Simulation summary

Calculations on an O vacancy with added F near the interface of amorphous HfO2 on amorphous InGa3Zn2O8 (0.7 Å into the amorphous InGa3Zn2O8 from interface 1) with hybrid DFT (HSE06) (remark: one site in one model; a nearby site is lower; a lower state of another sort isn't counted; a lower structure may be missing; not checked against measurements) yield a binding energy versus interstitial F 5.4 Å into amorphous InGa3Zn2O8, positive if bound, p-type limit with E_F at the a-InGa3Zn2O8 VBM of 1.18 eV and an E_b (positive if bound) vs. interstitial F 5.4 Å into amorphous InGa3Zn2O8, E_F at mid-gap of amorphous InGa3Zn2O8 of 1.18 eV.